Within r2SCAN, an In atom (neighbours O at 2.08, 2.08, 2.14, 2.31 and 2.31 Å; nearest metal Zn at 3.17 Å; 4.2 Å from the defect) at an O vacancy (charge +1; the missing O was bonded to 2 In and 2 Zn; nearest metals In at 1.9 Å, In at 2.3 Å, Zn at 2.3 Å, Zn at 2.4 Å and Zn at 3.4 Å) in amorphous In-Ga-Zn oxide (In:Ga:Zn = 1:3:2) (remark: not checked against measurements; a learned potential made the glass; this method's Ga and In couplings were 30 to 70% too small in two measured radicals; the isotropic part lacks core polarization; this form is never the stable one in HSE06) is found to have a ¹¹⁵In isotropic hyperfine coupling constant of 436 MHz, a principal value of A(¹¹⁵In) with the smallest magnitude of 431 MHz, a ¹¹⁵In hyperfine interaction along the principal axis of second-strongest coupling of 431 MHz and a largest-magnitude principal value of the ¹¹⁵In hyperfine tensor of 445 MHz.